Calculated properties

ring-opening step cyclo[CCHCHCHCH]* -> CHCHCHCHC* on the Rh(111) surface; harmonic transition-state theory on optB88-vdW//rev-vdW-DF2 (remark: the same calculation in rev-vdW-DF2 missed its lab check on barriers); log10 of the forward rate constant in s⁻¹ at 200 °C 3.8; log10 of the forward rate constant in s⁻¹ at 300 °C 5.4; log10 of the forward rate constant in s⁻¹ at 400 °C 6.5; lg(k$_{rev}$/s⁻¹) at 300 °C 1.0
α-cristobalite SiO$_{2}$(101) with a single-silanol surface concentration of 4.9 × 10¹⁴ cm⁻², reaction O-H* + SiH2(NHtBu)2 → O-SiH(NHtBu)2* + H2 (first ligand exchange), slab area 1.63 nm² per cell; HSE06-D3(BJ)//r2SCAN+rVV10 (remark: not checked against measurements); energy of adsorption of the unreacted species (exothermic taken as negative) -1.24 eV; ΔE from infinitely separated reactants to infinitely separated products -2.07 eV; ΔE (separated reactants → adsorbed products, before desorption) -2.14 eV; desorption energy of the gas-phase product 0.07 eV
amorphous In-Ga oxide (In:Ga = 1:5), O atom (bonded to 3 Ga at 1.85 to 1.95 Å), defect-free, quenched sample 2; HSE06 on r2SCAN geometries (remark: such values missed their lab check; a learned potential made the glass); ¹⁷O NMR quadrupolar coupling parameter C_Q 5.86 MHz
the aqueous equilibrium [CoF3(H2O)3] + F⁻ ⇌ [CoF4(H2O)2]⁻ + H2O; PBE0-D3(BJ)/SMD//B3LYP-D4 with 12 explicit outer waters (remark: the same calculation in ωB97M-V/SMD missed its lab check; the method's mean absolute error on like measurements is 2.2 log units); log10 K$_{assoc}$ at T = 25 °C -2.5